First-principles data

Task: estimate the ωB97X-D3(BJ) result for gaseous ZrF4(CO)⁻ (doublet, anion of: carbonyltetrafluorozirconium).
Answer: Hirshfeld charge of the zirconium atom 0.66 e, Hirshfeld atomic charge of each F -0.34 e, net Hirshfeld charge on coordinated CO -0.32 e, Hirshfeld ρ<sub>s</sub>(Zr) 0.28, Hirshfeld spin density on each fluorine atom 0.01 and Hirshfeld spin population of the CO ligand 0.67

Q: What does r2SCAN give for the Cl-for-O substitution in amorphous In-Ga oxide with 2 In to every 1 Ga (mean over sites) (remark: a learned potential made the glass; not checked against measurements; some sites trap no further electrons; some of its traps are shallow in r2SCAN, and may ionise in a larger cell)?
A: The transition level ε(+/-) measured down from the CBM is -1.21 eV.

Q: What does PBEsol ΔSCF on r2SCAN+rVV10 geometries give for a Ti atom (in Cl3Ti; bonded to 3 Cl, and to 2 O and Ru of the surface) of reacted TiCl4 (split into Cl3Ti (on O and Ru) and Cl (on Ru)) on O-precovered Ru(0001) (0.25 ML, hcp sites, 2×2) (coverage 0.99 per nm²) (remark: its lab check passed, but had no case like this; its calibration, in a metal, may not carry over; other products may be lower; less sure for a transition metal in a compound)?
A: The BE(Ti 2p3/2) relative to the Fermi edge with single-line experimental calibration is 455.40 eV.

Q: What does r2SCAN+rVV10 give for Ti(NMe2)4 adsorbed on bare amorphous InGaZnO4 (coverage 0.86 per nm², reacted: split into TiC6H18N3 (on O and Zn) and C2H6N (on Ga), 1 Ti-N bond opened) (remark: not checked against measurements; one small patch, and a learned potential made the glass; other products may be lower)?
A: The reaction energy for chemisorption from the gas, with reaction at the surface (negative = exothermic) is -3.96 eV.

Q: What does HISS give for cadmium on the silicon site in β-silicon nitride in P6<sub>3</sub>/m, #176 (net spin 2 μB at charge 0 and 1 μB at charge -1) (remark: the spin is unsure; such barriers missed their lab check, and real ones can be far lower)?
A: The E<sub>b</sub> (Marcus), hole capture, q = -1 is 0.02 eV.

Q: What does ωB97M-V//ωB97X-D3(BJ) give for gaseous Zr(NH2)3(NMe2) (name: triamido(dimethylamido)zirconium)?
A: The N 2p contribution to the hole orbital after ionisation without geometry relaxation is 70 %, the H 1s contribution to the hole orbital after ionisation without geometry relaxation is 17 %, the Zr 4d contribution to the hole orbital after ionisation without geometry relaxation is 8 % and the rms radius of the orbital vacated by ionization without geometry relaxation is 1.6 Å.

Q: What does transition-state theory on rev-vdW-DF2//r2SCAN+rVV10 (no better than guessing on published processes) give for the initial uptake of tetrakis(dimethylamido)hafnium after the inhibitor acetic acid (100 Pa; a full layer wherever it stays) on clean W(110) vs. AlN(0001) with 75% of the top-layer Al atoms capped by NH<sub>2</sub> and the other 25% by NH<sub>3</sub> (precursor at 10 Pa) (remark: this method missed its lab check on sticking probabilities; first steps on ideal surfaces, not a film's selectivity; this approach missed its lab check on selectivity; uptake on W(110) is rough)?
A: The log10 of the relative uptake rate on W(110) versus AlN at 150 °C is -27.3, the log10 of the relative uptake rate on W(110) versus AlN at 250 °C is -22.5 and the log10 of the relative uptake rate on W(110) versus AlN at 350 °C is -19.3.

Q: What does rev-vdW-DF2 give for CH3C(C)O adsorbed on Cu(111) (remark: this method missed its lab check)?
A: The E<sub>form</sub> (ref. CH<sub>4</sub>(g), H<sub>2</sub>O(g), H<sub>2</sub>(g)) is 4.53 eV.

Task: estimate the HSE06-D3//r2SCAN+rVV10 result for trimethylsiloxy-functionalized α-cristobalite SiO<sub>2</sub>(101) (2.4 OSiMe3 and 2.4 OH per nm²) with adsorbed NH (coverage 0.61 per nm², intact) (remark: not checked against measurements; one of several forms of this termination; at best metastable, as a reacted form is lower in r2SCAN+rVV10).
Answer: E<sub>slab</sub>+ads − E<sub>slab</sub> − E<sub>ads</sub>,free -0.39 eV

Q: What does rev-vdW-DF2//r2SCAN+rVV10 give for the reaction GeH3(g) + H* → GeH4(g) (abstraction by a radical) at a surface Si atom on H-covered Si(110) (1.25 nm² cell) (remark: r2SCAN+rVV10 missed its lab check on barriers; no saddle was found)?
A: The E<sub>a</sub>,overall incl. desorption (largest energy increase from any state to a later one) is 0.16 eV.

Q: What does ωB97M-V//ωB97X-D3(BJ) give for loss of Cl⁺ from gas-phase ZrCl<sub>3</sub>(NH<sub>2</sub>)⁺ leaving neutral ZrCl<sub>2</sub>(NH<sub>2</sub>) (remark: not checked against measurements)?
A: The ΔE<sub>diss</sub>(0 K) is 8.16 eV.

Q: What does transition-state theory on rev-vdW-DF2//r2SCAN+rVV10 give for isopropoxodimethylaluminium adsorbed on a full inhibitor layer of acetic acid (bound by AcOH + OH* → C2H3O2* + H2O; 5.4 per nm²) on amorphous Al<sub>2</sub>O<sub>3</sub> with 7.2 OH/nm² (1.11 nm² cell) (remark: not checked against measurements; one patch of a glass that a learned potential made; the reference layer relaxed to a lower form; the slab has a lower form; with estimated vibrations)?
A: The Arrhenius activation energy E<sub>a</sub>,des for desorption of the intact molecule, T = 250 °C is 1.20 eV, the log10(k<sub>des</sub>/s⁻¹) for molecular desorption at 150 °C is 8.5, the log10(k<sub>des</sub>/s⁻¹) for molecular desorption at 250 °C is 11.2 and the log10(k<sub>des</sub>/s⁻¹) for molecular desorption at 350 °C is 13.1.

Task: estimate the r2SCAN+rVV10//rev-vdW-DF2 result for the dissociation of Mo(N(CH<sub>3</sub>)<sub>2</sub>)4* into Mo(CH<sub>3</sub>NCH<sub>2</sub>)(N(CH<sub>3</sub>)<sub>2</sub>)3* and H* on Mo(110) with 14.3 preadsorbed Si atoms per nm² (1.75 nm² cell) (remark: the same calculation in rev-vdW-DF2 missed its lab check on clean surfaces' barriers; an adsorbed state may be short-lived; the surface itself rearranges).
Answer: E<sub>a</sub>,rev (from separately adsorbed products) 2.50 eV

Q: What does r2SCAN give for an O atom (bonded to 1 Ga and 2 Zn; to 1 In, 1 Ga and 2 Zn without the defect; 2.45 Å from the defect) at an O vacancy (charge +2; the missing O was bonded to 1 In, 1 Ga and 2 Zn; nearest metals Zn at 2.4 Å, Zn at 2.4 Å, Ga at 2.6 Å, Zn at 3.3 Å and Ga at 3.4 Å) in amorphous phase of In-Ga-Zn-O with 1:1:2 cation stoichiometry (remark: not checked against measurements; a learned potential made the glass; includes a lasting rearrangement of the glass; without the cell's charged background, about 0.2 eV higher per unit of positive charge; with the core hole its sign may differ)?
A: The initial-state ΔBE(O 1s) vs. the O mean in the defect-free film is 0.08 eV and the initial-state O 1s core-level shift (CLS) from the same atom's binding energy in the pristine structure is -0.71 eV.

Task: estimate the rev-vdW-DF2//r2SCAN+rVV10 result for the clean Ir(111) surface after uptake of 3.9 F atoms/nm² (0.76 nm² cell) (remark: r2SCAN+rVV10 missed its lab check on level shifts).
Answer: φ 6.86 eV and modification-induced work function change, ΔΦ 1.09 eV

Q: What does r2SCAN give for an O atom (bonded to 1 In, 1 Ga and 1 Zn; 3.98 Å from the defect) at an O vacancy holding one H (charge -1; as H on metal; the missing O was bonded to 1 Ga and 2 Zn; nearest metals Ga at 1.5 Å, Zn at 1.7 Å, Zn at 1.8 Å, Zn at 2.7 Å and Ga at 3.3 Å) in amorphous phase of In-Ga-Zn-O with 1:3:6 cation stoichiometry (remark: not checked against measurements; a learned potential made the glass; metals trap two of the electrons, and in HSE06 such forms are almost never as stable as charge +1; without the cell's charged background, about 0.2 eV higher per unit of positive charge; with the core hole its sign may differ)?
A: The initial-state ΔBE(O 1s) vs. the O mean in the defect-free film is -0.41 eV and the initial-state O 1s core-level shift (CLS) from the same atom's binding energy in the pristine structure is -0.07 eV.

Q: What does r2SCAN+rVV10 give for zinc-blende-type AlN alloyed with Ca and Hf at cation fractions of 4.17% and 4.17%, respectively (stress-free, one quasi-random Al44Ca2Hf2N48 cell) (remark: not checked against measurements)?
A: The energy relative to the wurtzite phase is 72.6 meV per formula unit.

Q: What does LAK on r2SCAN geometries give for InGaZnO4 (R3m) with B on 25% of the In sites (3.1×10²¹ cm⁻³) (crystal with Ga and Zn in separate layers, periodic array of neutral dopants, at the undoped r2SCAN lattice, site symmetry m, no spin-orbit coupling) (remark: not checked against measurements; the host is distorted throughout the cell)?
A: The number of delocalized host-band carriers per dopant atom is 0.00.

Task: estimate the PBEsol result for Pca2_1 Hf<sub>0.5</sub>Zr<sub>0.5</sub>O<sub>2</sub>:(Al,Si) with 12.5% Al and 6.25% Si on the cation sublattice and 3.12% charge-compensating V_O on the O sublattice (stress-free, one quasi-random Hf13Zr13Al4Si2O62 cell, single domain, axis 1 the long one and 3 along the polarization as counted from fluorite) (remark: not checked against measurements; uncertain, as one strain is very soft; functionals disagree widely).
Answer: d<sub>33</sub> -4.1 pm/V

Task: estimate the ωB97M-V//ωB97X-D3(BJ) result for gaseous Ti(SiH3)3 (name: tris(silyl)titanium) (remark: not checked against measurements).
Answer: adiabatic IE with rearrangement upon ionization 5.53 eV

Task: estimate the r2SCAN+rVV10 result for orthorhombic Pca2_1 Hf<sub>0.5</sub>Zr<sub>0.5</sub>O<sub>2</sub>:Ca (3.12% of cation sites) with compensating vacancies on 1.56% and additional uncompensated vacancies on 3.12% of the O sites (stress-free, one quasi-random Zr16Hf15CaO61 cell).
Answer: effective coordination of Ca atoms 6.0, average length of bonds to Ca 2.307 Å, effective coordination of Hf atoms 6.6, average length of bonds to Hf 2.125 Å, effective coordination of Zr atoms 6.4 and average length of bonds to Zr 2.146 Å

Q: What does RPBE//rev-vdW-DF2 give for the elementary step cyclo[CH(SiI<sub>3</sub>)CHCHCHCH]_ads → cyclo[CH(SiI<sub>2</sub>)CHCHCHCH]_ads + I_ads at the Si-terminated CoSi<sub>2</sub>(111) surface (remark: the reactant is unbound in this method, so this means little)?
A: The activation energy from the adsorbed reactant is 0.64 eV.

Q: What does unimolecular rate theory on r2SCAN-D4//PBE0-D3(BJ) give for gaseous PH3 (10 Pa in 100 Pa of N2) (remark: the same calculation in ωB97M-V missed its lab check on main-group rates)?
A: The log10 of the upper limit to the total single-step unimolecular decomposition rate in s⁻¹ at 100 °C is -35.0, the log10 of the upper limit to the total single-step unimolecular decomposition rate in s⁻¹ at 200 °C is -25.3, the log10 of the upper limit to the total single-step unimolecular decomposition rate in s⁻¹ at 300 °C is -19.0 and the log10 of the upper limit to the total single-step unimolecular decomposition rate in s⁻¹ at 400 °C is -14.6.

Task: estimate the r2SCAN+rVV10 result for a freestanding HfO<sub>2</sub> membrane with (111) faces and 8 cation layers, derived from the polar oIII polymorph (Pca2_1) (polar axis c, with 1 × (OH⁻ added on the positive face and H⁺ added on the negative face) per 45 Å² cell) (remark: not checked against measurements; sensitive to the arrangement of H).
Answer: difference in vacuum energy level, positively poled face minus negatively poled face 0.70 eV and IE shift vs. bare film (from bulk E<sub>v</sub>, avg. of both faces) -0.64 eV